First-principles data

CeAc2NiO6 (space group #12) was studied in DFT-HSE06, where its calculated direct band gap equals 3.50 eV and its calculated SOC-corrected band gap equals 3.43 eV.

CaLaGa2 (space group #38) was studied in DFT-r2SCAN, where its ⟨q_Bader⟩(Ca) equals 1.35 e, its ⟨q_Bader⟩(La) equals 1.29 e and its ⟨q_Bader⟩(Ga) equals -1.32 e.

BaAgPS4 (space group #82) was studied in DFT-r2SCAN, where its non-SOC r2SCAN band gap equals 2.60 eV.

Within DFT-r2SCAN, Ca3Cu2Si4 (space group #12) is found to have a Cu 3d orbital occupancy per atom of 9.7, a centre of gravity of the occupied Cu 3d states with respect to the Fermi energy of -3.46 eV, a Si 3p orbital occupancy per atom of 3.6 and a centre of gravity of the occupied Si 3p states with respect to the Fermi energy of -2.70 eV.